Simulation summary

Q: What does r2SCAN meta-GGA give for ReY3 in Pnma, No. 62?
A: The E_f is 0.06 eV per atom.

As measured, BeNa2Cl4 (phase not stated) has a formation enthalpy of -1324.2 kJ/mol, or -1.9606 eV/atom (298 K).
Task: estimate the r2SCAN meta-GGA result for BeNa2Cl4 in Pc, No. 7.
Answer: E_f -1.87 eV per atom

Q: What does DFT (PBE) give for PtPaP in P63/mmc, No. 194?
A: The computed electronic band gap is 0.00 eV.

Task: estimate the r2SCAN meta-GGA result for LiCaBi2 in Fm-3m.
Answer: mean atomic volume 27.9 A^3/atom

Q: What does DFT (PBEsol) give for AlLiSiS4 in I-4, No. 82?
A: The mean atomic volume is 20.3 A^3/atom.

Task: estimate the r2SCAN+rVV10 result for CdLi2Rb4Te4 in Amm2, No. 38.
Answer: mean atomic volume 37.0 A^3/atom

Q: What does DD-r2SCANH with spin-orbit coupling give for cubic CaCsBr3?
A: The computed electronic band gap is 7.29 eV.

Measurements on CaB6 (Pm-3m) find a density of 2.45 g/cm³.
Q: What does r2SCAN meta-GGA give for CaB6 in Pm-3m, No. 221?
A: The calculated density is 2.46 g/cm³, the E_hull (compound itself excluded from the hull) is -143 meV per atom, the cohesive energy is 6.06 eV per atom and the DOS at the Fermi level is 0.02 per eV per atom.